Calculated properties

amorphous In-Ga-Zn oxide (In:Ga:Zn = 1:1:2), Zn atom (bonded to 4 O; to 5 O without the defect; 2.43 Å from the defect) at an O vacancy (charge +2; the missing O was bonded to 1 Ga and 3 Zn; nearest metals Zn at 1.7 Å, Zn at 2.4 Å, Ga at 2.4 Å, Zn at 3.0 Å and Ga at 3.3 Å) by r²SCAN (remark: not checked against measurements; a learned potential made the glass; includes a lasting rearrangement of the glass; without the cell's charged background, about 0.2 eV higher per unit of positive charge; with the core hole its sign may differ) -> initial-state Zn 1s binding-energy shift (relative to its element's mean in the defect-free film) 0.33 eV, initial-state Zn 1s binding-energy shift (relative to the same atom without the defect) -0.08 eV
amorphous InGaZnO_x (In/Ga/Zn molar ratio 1/3/2), Zn atom (bonded to 4 O; 3.73 Å from the defect) at interstitial H (charge +1; as a hydroxyl; nearest metals Ga at 2.4 Å, Ga at 2.5 Å, Ga at 2.5 Å, Zn at 2.6 Å and In at 3.1 Å) by r²SCAN (remark: not checked against measurements; a learned potential made the glass; without the cell's charged background, about 0.2 eV higher per unit of positive charge; with the core hole its sign may differ) -> initial-state Zn 1s binding-energy shift (relative to its element's mean in the defect-free film) -0.23 eV, initial-state Zn 1s binding-energy shift (relative to the same atom without the defect) 0.14 eV
amorphous In-Zn oxide (In:Zn = 2:1), Zn atom (neighbours O at 1.96, 1.97, 2.01 and 2.02 Å; nearest metal Zn at 2.75 Å; 2.35 Å from the defect) at interstitial H (charge +1; as a hydroxyl; nearest metals Zn at 2.3 Å, In at 2.6 Å, In at 2.7 Å, In at 2.7 Å and In at 2.8 Å) by r²SCAN (remark: not checked against measurements; a learned potential made the glass; the structure isn't a minimum in HSE06; without the cell's charged background, about 0.2 eV higher per unit of positive charge; with the core hole its sign may differ) -> initial-state Zn 1s binding-energy shift (relative to its element's mean in the defect-free film) 0.46 eV, initial-state Zn 1s binding-energy shift (relative to the same atom without the defect) 0.31 eV
amorphous Ga-Zn-O with Ga:Zn = 1:5, Zn atom (neighbours O at 1.94, 1.94 and 2.05 Å; H at 1.62 Å; nearest metal Zn at 2.93 Å; 1.62 Å from the defect) at an O vacancy holding one H (charge -1; as H on metal; the missing O was bonded to 5 Zn; nearest metals Zn at 2.0 Å, Zn at 2.0 Å, Zn at 2.2 Å, Zn at 2.4 Å and Zn at 2.5 Å) by r²SCAN (remark: not checked against measurements; a learned potential made the glass; it may ionize in a larger cell; metals trap two of the electrons, and in HSE06 such forms are almost never as stable as charge +1; without the cell's charged background, about 0.2 eV higher per unit of positive charge; with the core hole its sign may differ) -> initial-state Zn 1s binding-energy shift (relative to its element's mean in the defect-free film) 0.29 eV, initial-state Zn 1s binding-energy shift (relative to the same atom without the defect) 0.11 eV
amorphous In-Zn oxide (In:Zn = 1:3), Zn atom (bonded to 4 O; 3.05 Å from the defect) at interstitial H (charge +1; as a hydroxyl; nearest metals Zn at 2.4 Å, Zn at 2.4 Å, Zn at 2.6 Å, Zn at 2.6 Å and In at 2.6 Å) by r²SCAN (remark: not checked against measurements; a learned potential made the glass; without the cell's charged background, about 0.2 eV higher per unit of positive charge; with the core hole its sign may differ) -> initial-state Zn 1s binding-energy shift (relative to its element's mean in the defect-free film) 0.14 eV, initial-state Zn 1s binding-energy shift (relative to the same atom without the defect) 0.04 eV
amorphous InGaZnO_x (In/Ga/Zn molar ratio 3/1/2), Zn atom (bonded to 4 O; 2.82 Å from the defect) at interstitial H (charge -1; as a hydroxyl; nearest metals Ga at 2.3 Å, Zn at 2.5 Å, In at 2.6 Å, In at 2.8 Å and Zn at 2.8 Å) by r²SCAN (remark: not checked against measurements; a learned potential made the glass; it may ionize in a larger cell; metals trap two of the electrons, and in HSE06 such forms are almost never as stable as charge +1; without the cell's charged background, about 0.2 eV higher per unit of positive charge; with the core hole its sign may differ) -> initial-state Zn 1s binding-energy shift (relative to its element's mean in the defect-free film) -0.09 eV, initial-state Zn 1s binding-energy shift (relative to the same atom without the defect) 0.23 eV
amorphous Ga-Zn-O with Ga:Zn = 1:1, Zn atom (bonded to 4 O; 3.37 Å from the defect) at an O vacancy (charge +2; the missing O was bonded to 2 Ga and 2 Zn; nearest metals Ga at 1.8 Å, Ga at 2.0 Å, Zn at 2.1 Å, Zn at 2.6 Å and Zn at 3.4 Å) by r²SCAN (remark: not checked against measurements; a learned potential made the glass; without the cell's charged background, about 0.2 eV higher per unit of positive charge; with the core hole its sign may differ) -> initial-state Zn 1s binding-energy shift (relative to its element's mean in the defect-free film) 0.21 eV, initial-state Zn 1s binding-energy shift (relative to the same atom without the defect) 0.12 eV
amorphous InGaZnO_x (In/Ga/Zn molar ratio 3/2/1), Zn atom (bonded to 4 O; 3.68 Å from the defect) at an O vacancy (charge +2; the missing O was bonded to 1 In, 1 Ga and 1 Zn; nearest metals In at 2.2 Å, Ga at 2.5 Å, Zn at 2.7 Å, Zn at 2.7 Å and In at 3.5 Å) by r²SCAN (remark: not checked against measurements; a learned potential made the glass; without the cell's charged background, about 0.2 eV higher per unit of positive charge; with the core hole its sign may differ) -> initial-state Zn 1s binding-energy shift (relative to its element's mean in the defect-free film) 0.19 eV, initial-state Zn 1s binding-energy shift (relative to the same atom without the defect) 0.03 eV
amorphous In-Zn-O with In:Zn = 1:2, Zn atom (bonded to 4 O; 2.93 Å from the defect) at interstitial H (charge +1; as a hydroxyl; nearest metals Zn at 2.4 Å, Zn at 2.4 Å, Zn at 2.5 Å, Zn at 2.6 Å and In at 2.8 Å) by r²SCAN (remark: not checked against measurements; a learned potential made the glass; without the cell's charged background, about 0.2 eV higher per unit of positive charge; with the core hole its sign may differ) -> initial-state Zn 1s binding-energy shift (relative to its element's mean in the defect-free film) 0.27 eV, initial-state Zn 1s binding-energy shift (relative to the same atom without the defect) 0.02 eV
amorphous In-Ga-Zn oxide (In:Ga:Zn = 5:1:3), Zn atom (neighbours O at 1.99, 2.03, 2.04 and 2.21 Å; H at 1.66 Å; nearest metal In at 2.99 Å; 1.66 Å from the defect) at an O vacancy holding one H (charge -1; as H on metal; the missing O was bonded to 3 In and 1 Zn; nearest metals In at 1.6 Å, In at 2.0 Å, Zn at 2.1 Å, In at 2.7 Å and In at 3.4 Å) by r²SCAN (remark: not checked against measurements; a learned potential made the glass; it may ionize in a larger cell; metals trap two of the electrons, and in HSE06 such forms are almost never as stable as charge +1; without the cell's charged background, about 0.2 eV higher per unit of positive charge; with the core hole its sign may differ) -> initial-state Zn 1s binding-energy shift (relative to its element's mean in the defect-free film) 0.02 eV, initial-state Zn 1s binding-energy shift (relative to the same atom without the defect) 0.13 eV
amorphous InGaZnO_x (In/Ga/Zn molar ratio 2/1/3), Zn atom (bonded to 4 O and 1 H; to 5 O without the defect; 2.15 Å from the defect) at an O vacancy holding one H (charge -1; as H on metal; the missing O was bonded to 1 In and 3 Zn; nearest metals Zn at 2.0 Å, Zn at 2.2 Å, In at 2.2 Å, Zn at 2.4 Å and Zn at 3.2 Å) by r²SCAN (remark: not checked against measurements; a learned potential made the glass; it may ionize in a larger cell; metals trap two of the electrons, and in HSE06 such forms are almost never as stable as charge +1; without the cell's charged background, about 0.2 eV higher per unit of positive charge; with the core hole its sign may differ) -> initial-state Zn 1s binding-energy shift (relative to its element's mean in the defect-free film) 0.41 eV, initial-state Zn 1s binding-energy shift (relative to the same atom without the defect) 0.46 eV
amorphous InGaZnO_x (In/Ga/Zn molar ratio 10/1/1), Zn atom (bonded to 4 O; to 5 O without the defect; 2.93 Å from the defect) at an O vacancy (charge +2; the missing O was bonded to 2 In and 1 Ga; nearest metals Ga at 1.3 Å, In at 2.4 Å, In at 2.5 Å, Zn at 2.9 Å and In at 3.3 Å) by r²SCAN (remark: not checked against measurements; a learned potential made the glass; includes a lasting rearrangement of the glass; without the cell's charged background, about 0.2 eV higher per unit of positive charge; with the core hole its sign may differ) -> initial-state Zn 1s binding-energy shift (relative to its element's mean in the defect-free film) -0.43 eV, initial-state Zn 1s binding-energy shift (relative to the same atom without the defect) 0.05 eV